Calculated properties

We ran LAK ΔSCF on r²SCAN geometries on an O atom (of a hydroxyl; neighbours Zn at 1.92 Å (which has 4 O), Zn at 2.02 Å (4 O), In at 2.34 Å (6 O); H at 1.031 Å; 1.03 Å from the defect) at interstitial H (charge +1; as a hydroxyl; nearest metals Zn at 2.3 Å, Zn at 2.4 Å, Zn at 2.5 Å, In at 2.6 Å and Zn at 2.7 Å) in amorphous In-Zn oxide (In:Zn = 1:2) (remark: a learned potential made the glass; includes a lasting rearrangement of the glass; without the cell's charged background, about 0.2 eV higher per unit of positive charge) and found that its oxygen 1s core-level binding energy minus its mean value in the film without defects is 1.51 eV.
When an O atom (in C10H28GeO2SbSi2; bonded to C and Ge; accepting an H bond from O; one of 2 alike) of the adsorbed product of the step O-Ge(OEt)3* + Sb(SiMe3)3 → O-Ge(OEt)2(Sb(SiMe3)2)* + SiMe3(OEt) (earlier: Ge(OEt)4 binds at O-H and loses OEt as EtOH) on OH-terminated α-cristobalite SiO2(101) bearing 4.9 single Si–OH groups per square nanometer (at a coverage of 0.61/nm²) is calculated with HSE06 ΔSCF on r²SCAN+rVV10 geometries (remark: not checked against measurements; the product may have lower forms; less sure, as electrons probably drifted into a level that the hole pulls down), the core-level O 1s binding-energy shift (relative to O bonded to C and Ge in gaseous Ge(OEt)4) is 0.07 eV.
We ran PBEsol ΔSCF on r²SCAN+rVV10 geometries on an O atom (in a molecule with no bond to the surface; bonded to C) of intact adsorbed benzaldehyde on Ru(0001) with 1 ML of H in fcc sites (at a coverage of 0.99/nm²) (remark: not checked against measurements; a charge-transfer final state, so the main line may lie higher) and found that its core-level O 1s binding-energy shift (relative to O bonded to C in gaseous benzaldehyde, after adding the adsorbate-free surface's work function) is -1.86 eV.
When an O atom (bonded to 3 Al at 1.77 to 1.82 Å; 2.3 Å from the defect's centre; 2.8 Å into the amorphous Al2O3 from the interface) at an O vacancy (charge +1; spin moment 1 μB; 4.4 Å into the amorphous Al2O3 from the interface) in a stack of amorphous Al2O3 on β-Ga2O3(-201) is calculated with r²SCAN ΔSCF on HSE06 geometries (remark: atoms' shifts narrowly missed their lab check; one small model of the interface; the glass has partly ordered; the mean of any spin-split line; includes this model's interface dipole), the O 1s core-level shift relative to the mean line in defect-free β-Ga2O3 is 1.26 eV.